DFT results

formula & case & functional & remark & defect transition level above the valence band of GaN for charge +4 → +3, without lattice relaxation after the transition [eV] & E_rel (q: +4 → +3, after the vertical transition) [eV] & defect transition level above the valence band of GaN for charge +3 → +4, without lattice relaxation after the transition [eV] & E_rel (q: +3 → +4, after the vertical transition) [eV] & total mass-weighted displacement, +4/+3 [amu^½ Å] \\
\hline
Ga vacancy near the interface of SiO2 on polar GaN & GaN (0001) Ga-face against SiO2, interface 1, 6.0 Å into GaN, site bonded to 4 N & hybrid DFT (HSE06) & one site in one model; the defect moves or rebonds away from this site; not converged with the cell's size; an unsure charge correction; this method missed its lab check; includes rebonding & 1.35 & 1.06 & -0.66 & 0.96 & 2.2 \\